[r²SCAN on HSE06 geometries] monoclinic ZrO2 (space group P21/c), Al on Zr's site next to Cl on O's site, charge +1, spin 1/2, on the O site with 3 Zr at a mean 2.09 Å, about C1 symmetry, nucleus: O with 1 Al at 1.97 Å and 3 Zr at 2.18 to 2.60 Å, 2.65 Å from the atom with the most spin (remark: this charge is never the stable one; in a test radical the isotropic part was over 25% off the all-electron value): isotropic ¹⁷O hyperfine constant A_iso = -12.0 MHz, A_dip(¹⁷O) (A∥ = A_iso + 2A_dip) = -10.2 MHz
[r²SCAN on HSE06 geometries] m-HfO₂, tungsten–strontium complex (W_Hf–Sr_Hf), charge -2, spin 1, about C1 symmetry, nucleus: O with 1 W at 1.97 Å, 1 Hf at 2.00 Å and 1 Sr at 2.43 Å, 1.97 Å from the atom with the most spin (remark: in a test radical the isotropic part was over 25% off the all-electron value): isotropic ¹⁷O hyperfine constant A_iso = -2.69 MHz, A_dip(¹⁷O) (A∥ = A_iso + 2A_dip) = -2.56 MHz
[r²SCAN on HSE06 geometries] sapphire (Al₂O₃), zirconium–zinc complex (Zr_Al–Zn_Al), charge -1, spin 1/2, about C1 symmetry, nucleus: O with 3 Al at 1.81 to 1.94 Å and 1 Zr at 2.10 Å, 2.1 Å from the atom with the most spin (remark: in a test radical the isotropic part was over 25% off the all-electron value): isotropic ¹⁷O hyperfine constant A_iso = -4.33 MHz, A_dip(¹⁷O) (A∥ = A_iso + 2A_dip) = -5.64 MHz
[HSE06] ordered Hf₀.₅Zr₀.₅O₂ (space group Pc, no. 7), fluorine–fluorine complex (F_O–F_O), polar orthorhombic phase, Hf and Zr in alternate (001) planes, charge +1, spin 1/2, on the O site with 1 Hf and 2 Zr at a mean 2.11 Å and the O site with 2 Hf and 1 Zr at a mean 2.11 Å, about C1 symmetry, nucleus: O with 2 Zr at 2.13 to 2.14 Å and 2 Hf at 2.13 to 2.28 Å, 2.13 Å from the atom with the most spin (remark: this charge is never the stable one): isotropic ¹⁷O hyperfine constant A_iso = -1.77 MHz, A_dip(¹⁷O) (A∥ = A_iso + 2A_dip) = -6.18 MHz, quadrupolar coupling constant χ of oxygen-17 = 1.10 MHz, η_Q = 0.68, integrated spin magnetization in the atom's Voronoi volume = 0.067 electrons, spin-up minus spin-down p occupation in the atom's PAW sphere = 0.017 electrons
[HSE06] MgO (space group Fm-3m), Ti on Mg's site next to a vacancy of Mg, charge -2, spin 1, about C2v symmetry, nucleus: O with 6 Mg at 2.09 to 2.11 Å, 4.65 Å from the atom with the most spin, mean of 4 alike: isotropic ¹⁷O hyperfine constant A_iso = -0.43 MHz, A_dip(¹⁷O) (A∥ = A_iso + 2A_dip) = -0.13 MHz, quadrupolar coupling constant χ of oxygen-17 = -0.09 MHz, integrated spin magnetization in the atom's Voronoi volume = 0.001 electrons
[PBEsol on HSE06 geometries] argutite (GeO₂), molybdenum-for-germanium substitution, charge +1, spin 1/2, about D2h symmetry, nucleus: O with 2 Ge at 1.89 to 1.94 Å and 1 Mo at 1.94 Å, 1.94 Å from the atom with the most spin, mean of 4 alike: isotropic ¹⁷O hyperfine constant A_iso = 3.57 MHz, A_dip(¹⁷O) (A∥ = A_iso + 2A_dip) = -3.12 MHz, quadrupolar coupling constant χ of oxygen-17 = 3.44 MHz, integrated spin magnetization in the atom's Voronoi volume = 0.027 electrons
[PBEsol on HSE06 geometries] monoclinic Ga₂O₃, hydrogen–lithium complex (Hᵢ–Li_Ga), charge 0, spin 1/2, on the Ga site with 4 O at a mean 1.84 Å, about C1 symmetry, nucleus: O with 2 Ga at 1.89 to 2.00 Å and 1 Li at 1.90 Å, with the most spin: isotropic ¹⁷O hyperfine constant A_iso = -29.8 MHz, A_dip(¹⁷O) (A∥ = A_iso + 2A_dip) = -88.2 MHz, quadrupolar coupling constant χ of oxygen-17 = -6.94 MHz, integrated spin magnetization in the atom's Voronoi volume = 0.583 electrons
[DD-PBE0 on HSE06 geometries] low quartz (SiO₂), hafnium–hafnium complex (Hf_Si–Hf_Si), charge -1, spin 1/2, about C1 symmetry, nucleus: O with 1 Si at 1.59 Å and 1 Hf at 1.95 Å, 1.95 Å from the atom with the most spin: isotropic ¹⁷O hyperfine constant A_iso = -16.4 MHz, A_dip(¹⁷O) (A∥ = A_iso + 2A_dip) = -1.76 MHz, quadrupolar coupling constant χ of oxygen-17 = -2.81 MHz, integrated spin magnetization in the atom's Voronoi volume = 0.017 electrons